DFT results

Ti₆W₃Ni₂Pd intermetallic (space group Immm) was studied in LDA (remark: doubtful: it includes the strain energy of another functional's geometry), where its energy of mixing from Ti2WNi and Ti2WPd in the Fm-3m structure equals 2.216 meV/atom.